Simulation summary

Q: What does HSE06 give for a tungsten substitutional on hafnium in monoclinic hafnium(IV) oxide in P2_1/c (charge -2, spin 1, about C1 symmetry, nucleus: W with 6 O at 2.03 to 2.36 Å, part of the defect and with the most spin) (remark: transition-metal guests' couplings missed their lab check; this charge is never the stable one; much of the isotropic part may be the PAW potential's error; the PAW potential made test molecules' isotropic parts too large; the orbital term is left out, and may be large; the isotropic part lacks core polarization; in a test radical the isotropic part was over 25% off the all-electron value)?
A: The ¹⁸³W isotropic hyperfine coupling constant is -156 MHz.

Q: What does DD-PBE0 on HSE06 geometries give for interstitial tungsten in 4H-carborundum (4H polytype, charge +3, spin 1/2, about Cs symmetry, nucleus: W with 6 C at 1.98 to 2.48 Å and 5 Si at 2.25 to 2.50 Å, part of the defect and with the most spin) (remark: transition-metal guests' couplings missed their lab check; much of the isotropic part may be the PAW potential's error; the PAW potential made test molecules' isotropic parts too large; the orbital term is left out, and may be large; the isotropic part lacks core polarization)?
A: The ¹⁸³W isotropic hyperfine coupling constant is -78.5 MHz.